ZnBiAlS$_{4}$ (#82)
functional: LDA
hole mass (harmonic mean over directions): 0.824 m_e

GePbO$_{2}$ (#99)
functional: PBE
hole mass (harmonic mean over directions): 1.089 m_e

GeSi5N8 (Pm), +2% uniaxial strain along [010]
functional: PBEsol
hole mass (harmonic mean over directions): 1.026 m_e
uniaxial stress, positive in tension: 8.939 GPa

defect chalcopyrite mercury selenogallate
functional: r2SCAN
hole mass (harmonic mean over directions): 0.294 m_e

Mo$_{4}$SSe$_{6}$Te (#6)
functional: GLLB-SC
hole mass (harmonic mean over directions): 1.094 m_e

Mg$_{2}$Cd$_{4}$ZnSe$_{7}$ (#160), ε_[0001] = +1%, uniaxial
functional: PBEsol
hole mass (harmonic mean over directions): 0.294 m_e
energy relative to the unstrained cell: 0.466 meV/atom
uniaxial stress, positive in tension: 0.637 GPa

Ge2ScSbTe5 (Cm)
functional: rev-vdW-DF2
remark: doubtful: the gap is so narrow that the bands may be inverted
hole mass (harmonic mean over directions): 0.187 m_e

ordered AlP$_{0.2}$As$_{0.8}$ (#119), same cell size and shape as Ga$_{5}$PAs$_{4}$
functional: PBEsol
hole mass (harmonic mean over directions): 0.243 m_e

Cs2NaBiF6 (Fm-3m, No. 225), in the unit cell of Cs2CuBiF6
functional: PBEsol+D3(BJ)
hole mass (harmonic mean over directions): 5.573 m_e

Pb2SSe (P3m1)
functional: PBE
hole mass (harmonic mean over directions): 0.363 m_e
elastic constant C11: 47.87 GPa
elastic constant C12: 49.31 GPa
elastic constant C13: 11.24 GPa
elastic constant C33: 49.12 GPa

Ge3Sc2Se3Te3 (C2/m), at 1 GPa
functional: PBE
remark: doubtful: the gap is so narrow that the bands may be inverted
hole mass (harmonic mean over directions): 0.340 m_e

lithium chloride (LiCl) (#225), P = 3 GPa
functional: LDA
hole mass (harmonic mean over directions): 1.116 m_e

In$_{3}$GaAl$_{2}$N$_{6}$ (#156), ε_[1-100] = +1.5%, uniaxial
functional: PBEsol
hole mass (harmonic mean over directions): 0.502 m_e
energy relative to the unstrained cell: 1.768 meV/atom
uniaxial stress, positive in tension: 3.005 GPa

Sc$_{3}$AlIn$_{2}$N$_{6}$ (#157), same cell size and shape as Ga$_{3}$AlIn$_{2}$N$_{6}$
functional: LDA
hole mass (harmonic mean over directions): 1.583 m_e

KMgAs (P4/nmm)
functional: r2SCAN
remark: doubtful
hole mass (harmonic mean over directions): 0.689 m_e

half-Heusler TaFeSb (#216), under biaxial strain of +0.5% in the (001) plane
functional: GLLB-SC
hole mass (harmonic mean over directions): 1.014 m_e